Crystal & Functional & Remark & Result \\
\hline
Se-substitutional H in freestanding ML 2H-MoSe2 & r2SCAN+rVV10 & not checked against measurements & neutral defect formation energy referenced to H2 gas and solid Se 2.40 eV \\
Re substituting for W adjacent to V_Se in free-standing monolayer 2H-WSe2 & r2SCAN+rVV10 & a lower bound, as the guest's own compounds aren't counted; not checked against measurements & E_f(q = 0), W-rich, μ_Re = μ(hcp Re) 2.89 eV; E_f(q = 0), Se-rich, μ_Re = μ(hcp Re) 2.08 eV \\
S-substitutional Ge in freestanding ML 2H-WS2 & HSE06 & not checked against measurements & formation energy when neutral (from diamond-structure Ge and α-S) 3.78 eV \\
S-substitutional Cu in freestanding ML 2H-MoS2 & HSE06 & a lower bound, as the guest's own compounds aren't counted; not checked against measurements & formation energy at q = 0 under molybdenum-rich conditions with face-centered cubic copper as the Cu source 1.92 eV; formation energy at q = 0 under sulfur-rich conditions with face-centered cubic copper as the Cu source 3.38 eV \\
O on Te's site in free-standing monolayer 2H-MoTe2 & rev-vdW-DF2 & a lower bound, as the guest's own compounds aren't counted; not checked against measurements & E^f(q = 0) at the Mo-rich limit, O chemical potential set by gaseous O2 -2.22 eV; E^f(q = 0) at the Te-rich limit, O chemical potential set by gaseous O2 -1.95 eV \\
substitutional defect Au_S in an unsupported 1T-SnS2 sheet one monolayer thick & HSE06 & depends on the cell's size; a lower bound, as the guest's own compounds aren't counted; not checked against measurements & formation energy at q = 0 under tin-rich conditions with face-centered cubic gold as the Au source 1.73 eV; formation energy at q = 0 under sulfur-rich conditions with face-centered cubic gold as the Au source 2.41 eV \\
isolated Au adatom on an unsupported hBN monolayer & rev-vdW-DF2 & not checked against measurements & neutral defect formation energy referenced to fcc Au 2.99 eV \\
vacancy of P in free-standing monolayer phosphorene & rev-vdW-DF2 & not checked against measurements & formation energy when neutral (from black P) 1.56 eV; formation energy when neutral (with P from the monolayer itself) 1.66 eV \\
Ge_S in free-standing puckered monolayer GeS & r2SCAN+rVV10 & the same atoms are lower as another defect; not checked against measurements & formation energy when neutral (from diamond-structure Ge and α-S) 2.50 eV; formation energy of the neutral defect under Ge-rich conditions 2.18 eV; formation energy of the neutral defect under S-rich conditions 2.82 eV \\
Pt interstitial inside the layer of free-standing monolayer 1T-PtSe2 & HSE06 & the same atoms are lower as another defect; a hybrid suits the metal reservoir poorly; not checked against measurements & neutral defect formation energy referenced to fcc Pt 2.76 eV; formation energy of the neutral defect under Pt-rich conditions 2.76 eV; formation energy of the neutral defect under Se-rich conditions 4.31 eV \\
free-standing SnO monolayer with Cl at the O site & r2SCAN+rVV10 & the same atoms are lower as another defect; a lower bound, as the guest's own compounds aren't counted; not checked against measurements & E^f(q = 0) at the Sn-rich limit, Cl chemical potential set by gaseous Cl2 0.26 eV; E^f(q = 0) at the O-rich limit, Cl chemical potential set by gaseous Cl2 2.89 eV \\